Computed values

Q: What does r2SCAN+D4 give for IrSb2 (P-1)?
A: The resistivity times mean free path, along the worst axis is 97.3 10⁻¹⁶ Ω m² and the ratio of the highest to the middle plasma frequency is 1.21.

Q: What does r2SCAN+D4 give for IrAs2 (P-1)?
A: The resistivity times mean free path, along the worst axis is 62.0 10⁻¹⁶ Ω m² and the ratio of the highest to the middle plasma frequency is 1.37.